Calculated properties

LDA predicts that ZrSSe [P3m1] has a hole conductivity effective mass (directional harmonic mean) of 0.338 mₑ.
LDA gives CdZnGe$_{4}$O$_{10}$ [Amm2] (remark: doubtful) a hole conductivity effective mass (directional harmonic mean) of 1.299 mₑ.
WC gives monoclinic hafnium dioxide [P2$_{1}$/c] (at a pressure of 9 GPa) (remark: doubtful) a hole conductivity effective mass (directional harmonic mean) of 1.415 mₑ.
PBE predicts that SnC2O6 [C222] has a hole conductivity effective mass (directional harmonic mean) of 2.432 mₑ.
PBE+D3 gives MgZnO2 [C2/m] (-2.4% uniaxial strain along [100]) (remark: doubtful) a hole conductivity effective mass (directional harmonic mean) of 0.931 mₑ.
mBJ gives MgZn$_{3}$S$_{3}$Se [R3m] (+1.5% axial strain in the [1$\bar{1}$00] direction) a hole conductivity effective mass (directional harmonic mean) of 0.581 mₑ.
PBE predicts that ZrGe$_{2}$N$_{4}$ [R3m] (remark: doubtful) has a hole conductivity effective mass (directional harmonic mean) of 1.278 mₑ.
LDA predicts that CdMnSe$_{2}$ [Cm] (remark: doubtful) has a hole conductivity effective mass (directional harmonic mean) of 0.988 mₑ.
PBE gives NaI [Fm-3m] (-4.5% uniaxial strain along [111]) a hole conductivity effective mass (directional harmonic mean) of 0.773 mₑ, a strain-induced change in total energy of 4.025 meV atom⁻¹ and a uniaxial stress (tension positive) of -0.792 GPa.
PBE gives Ca2ZrTiO6 [Pmm2] (remark: doubtful) a hole conductivity effective mass (directional harmonic mean) of 1.731 mₑ.
PBE gives Hf$_{2}$ZrGeO$_{8}$ [P2] (remark: doubtful) a hole conductivity effective mass (directional harmonic mean) of 4.673 mₑ.
PBE gives SrPbTi$_{2}$O$_{6}$ [Imm2] (+3% axial strain along [001] at fixed cross-section) (remark: doubtful) a hole conductivity effective mass (directional harmonic mean) of 1.265 mₑ.
PBEsol gives wurtzite-derived Zn$_{3}$WN$_{4}$ (biaxial ε$_{∥}$ = -3.6%, (100) plane) a hole conductivity effective mass (directional harmonic mean) of 1.344 mₑ, a strain-induced change in total energy of 25.00 meV atom⁻¹ and an average in-plane normal stress (+ tensile, − compressive) of -8.952 GPa.
PBEsol predicts that ScH2F [P4/mmm] has a hole conductivity effective mass (directional harmonic mean) of 0.635 mₑ.
mBJ gives Hf$_{2}$PtNiSn$_{2}$ [R3m] a hole conductivity effective mass (directional harmonic mean) of 0.485 mₑ.
r2SCAN predicts that NaInRe$_{2}$O$_{8}$ [I$\bar{4}$] has a hole conductivity effective mass (directional harmonic mean) of 1.873 mₑ.
PBE gives Cd$_{4}$CCl$_{4}$ [I4/mmm] a hole conductivity effective mass (directional harmonic mean) of 1.435 mₑ.
PBEsol gives CdZnSi$_{2}$O$_{6}$ [R3] (remark: doubtful) a hole conductivity effective mass (directional harmonic mean) of 2.078 mₑ.
PBEsol gives MgO [P42/mnm] (+2% uniaxial strain along [001], other dimensions held) a hole conductivity effective mass (directional harmonic mean) of 1.964 mₑ, a strain-induced change in total energy of 2.956 meV atom⁻¹ and a uniaxial stress (tension positive) of 4.023 GPa.
PBEsol gives c-Zr3N4 [I-43d] a hole conductivity effective mass (directional harmonic mean) of 0.718 mₑ.
r2SCAN gives Ga6S7 [P21/m] a hole conductivity effective mass (directional harmonic mean) of 1.397 mₑ.
LDA (VWN) predicts that lead zirconium oxide (PbZrO$_{3}$) [Pm$\bar{3}$m] (at a pressure of 5 GPa) has a hole conductivity effective mass (directional harmonic mean) of 0.433 mₑ.
PBEsol gives a nanosheet of NbReS$_{4}$ a hole conductivity effective mass (directional harmonic mean) of 2.932 mₑ.
LDA gives a nanosheet of tin(IV) sulfide (SnS$_{2}$) a hole conductivity effective mass (directional harmonic mean) of 0.441 mₑ.
optB88-vdW gives LaYNb$_{2}$O$_{8}$ [C2] (remark: doubtful) a hole conductivity effective mass (directional harmonic mean) of 1.775 mₑ.
PBE gives Pb$_{3}$ZrTi$_{2}$O$_{9}$ [Cmmm] (at a pressure of 2 GPa) (remark: doubtful) a hole conductivity effective mass (directional harmonic mean) of 0.482 mₑ.
PBE+D3(BJ) gives HfSnSe$_{4}$ [P$\bar{3}$m1] (remark: doubtful: the gap is so narrow that the bands may be inverted) a hole conductivity effective mass (directional harmonic mean) of 0.510 mₑ.
PBE predicts that kyanite (Al$_{2}$SiO$_{5}$) (+2% axial strain in the [001] direction) has a hole conductivity effective mass (directional harmonic mean) of 2.474 mₑ, a strain-induced change in total energy of 3.126 meV atom⁻¹ and a uniaxial stress (tension positive) of 5.509 GPa.
rev-vdW-DF2 predicts that zirconium(IV) sulfide (ZrS$_{2}$) [Pca2$_{1}$] (-1.5% axial strain in the [100] direction) has a hole conductivity effective mass (directional harmonic mean) of 0.421 mₑ.
WC gives rubidium cadmium trifluoride (RbCdF$_{3}$) [Pm$\bar{3}$m] (biaxial ε$_{∥}$ = -0.75%, (110) plane) (remark: doubtful) a hole conductivity effective mass (directional harmonic mean) of 0.962 mₑ.
PBE gives ordered Sn$_{0.5}$Si$_{0.5}$O$_{2}$ [Ima2] (remark: doubtful) a hole conductivity effective mass (directional harmonic mean) of 1.784 mₑ.
PBE predicts that LaLuAl$_{2}$O$_{6}$ [Pmma] (remark: doubtful) has a hole conductivity effective mass (directional harmonic mean) of 1.481 mₑ.